{"formula": "Fe1 Ni8 Pt3", "sg": "P2/m, monoclinic", "xc": "r2SCAN-L", "density of states within about 0.4 eV of the Fermi level [states/eV per atom]": 1.126, "spin polarisation near the Fermi level [%]": -57.87, "largest spin moment on one atom [μB]": 3.001}
{"formula": "ordered Ga0.25Sc0.75N", "sg": "C2/m, monoclinic", "xc": "r2SCAN meta-GGA", "hole mass (harmonic mean over directions) [m_e]": 0.486}
{"formula": "titanite-type CaGe2O5", "sg": "C2/c, monoclinic", "case": "-2.4% biaxial strain in the (100) plane", "xc": "r2SCAN meta-GGA", "hole mass (harmonic mean over directions) [m_e]": 2.478, "energy relative to the unstrained cell [meV/atom]": 15.64, "mean in-plane stress, positive in tension [GPa]": -8.984}
{"formula": "Cu4 O9 P2", "sg": "Pnma, orthorhombic", "xc": "r2SCAN meta-GGA", "energy of formation [eV/atom]": -1.54}
{"formula": "As1 B3 P2", "sg": "Pmm2, orthorhombic", "xc": "GGA-PBEsol", "hole mass (harmonic mean over directions) [m_e]": 0.266, "shear modulus (Hill average) [GPa]": 150.1, "Young's modulus (Hill average) [GPa]": 342.8, "Poisson's ratio (Hill average)": 0.142, "Vickers hardness (empirical estimate) [GPa]": 22.66}
{"formula": "InSbF6", "sg": "C2/m", "case": "-3% uniaxial strain along [100]", "xc": "HSE06 hybrid DFT", "mean electron mass [m_e]": 0.55}
{"formula": "Mg1 Pb3 Sn2 Te6", "sg": "P3m1, trigonal", "xc": "r2SCAN meta-GGA", "energy of formation [eV/atom]": -0.50}
{"formula": "La8 N1 P3 S3", "sg": "R-3m, rhombohedral", "xc": "GGA-PBEsol", "lattice constant a [Å]": 8.269, "lattice constant c [Å]": 20.06, "density [g/cm³]": 5.512, "mean distance to the nearest neighbour [Å]": 2.791, "shortest distance from S to its first shell of neighbours [Å]": 2.923, "longest distance from S to its first shell of neighbours [Å]": 2.937}
{"formula": "Co1 Ir1 Si2 V2", "sg": "P-4m2, tetragonal", "case": "+1% uniaxial strain along [110]", "xc": "HLE16", "remark": "doubtful: the gap is so narrow that the bands may be crossed or inverted", "calculated band gap [eV]": 0.06}
{"formula": "1T-HfSe2", "sg": "P-3m1", "case": "+2.25% shear strain between [11-20] and [1-100]", "xc": "rev-vdW-DF2", "energy relative to the unstrained cell [meV/atom]": 1.863, "shear stress [GPa]": 1.070}
{"formula": "Cu4 Pd1 Sn1", "sg": "F-43m, cubic", "xc": "MACE-MPA-0 (machine-learned potential)", "bulk modulus [GPa]": 107}
{"formula": "ZnSnGePAs", "sg": "P1", "case": "-2% biaxial strain in the (001) plane", "xc": "revTPSS", "density of states within about 0.2 eV of the Fermi level [states/eV per atom]": 0.058}
{"formula": "Sc4CSeS2", "sg": "Fmmm", "xc": "HSE06 hybrid DFT", "density of states within about 0.4 eV of the Fermi level [states/eV per atom]": 0.301}
{"formula": "Ba2 Fe1 O6 Sr1", "sg": "Fm-3m, cubic", "xc": "PET-OMat-S (machine-learned potential)", "longitudinal speed of sound in a polycrystal [km/s]": 5.295, "transverse speed of sound in a polycrystal [km/s]": 2.779, "elastic Debye temperature [K]": 371.3}
{"formula": "Rb2TiH5", "sg": "P4/mmm", "xc": "r2SCAN meta-GGA", "volume [Å³/atom]": 19.6}
{"formula": "ordered Sn0.5Ge0.5Se", "sg": "Imma, orthorhombic", "xc": "r2SCAN meta-GGA", "volume [Å³/atom]": 24.7}
{"formula": "Pt4 Se8 Te2 Zr1", "sg": "P3m1, trigonal", "case": "on the lattice of VPt4Se8Te2", "xc": "PBEsol+SOC", "density of states within about 0.4 eV of the Fermi level [states/eV per atom]": 0.332}
{"formula": "Co2 Ir3 Pt5 Si5", "sg": "R3m, rhombohedral", "case": "on the lattice of Co2Pt5Ni3Si5", "xc": "r2SCAN meta-GGA", "calculated band gap [eV]": 0.00}
{"formula": "C6H16ClIN2Zn", "sg": "C2/c", "case": "at 3 GPa", "xc": "HSEsol", "calculated band gap [eV]": 5.94}
{"formula": "urea phase IV (CH4N2O)", "case": "at 1 GPa", "xc": "rVV10", "remark": "doubtful", "mean electron mass [m_e]": 2.01}
{"formula": "In1 N1 Sc2 Y1", "sg": "P4/mmm, tetragonal", "xc": "MACE-MPA-0 (machine-learned potential)", "remark": "without LO-TO splitting", "top optical phonon [cm-1]": 390}
{"formula": "tantalum pentoxide", "sg": "C2/m, monoclinic", "case": "-1.5% biaxial strain in the (010) plane", "xc": "HSE06 hybrid DFT", "calculated band gap [eV]": 4.70, "experimental value": "unstrained Ta2O5 (phase not stated): band gap = 4.2 eV (300 K)"}
{"formula": "wurtzite zinc oxide", "case": "+0.75% shear strain between [11-20] and [1-100]", "xc": "GGA-PBEsol", "mean electron mass [m_e]": 0.14, "experimental value": "unstrained ZnO (P63mc): electron mass = 0.24 m_e (298 K)"}
{"formula": "Pd3 Rh2", "sg": "R-3m, rhombohedral", "case": "at 8 GPa", "xc": "PET-MAD-S 1.6 (machine-learned potential)", "volume [Å³/atom]": 13.9}